* PrIr2P2 (space group P4/nmm): r²SCAN mass per unit volume 11.66 g/cm³, electronic DOS g(EF) 0.30 per eV per atom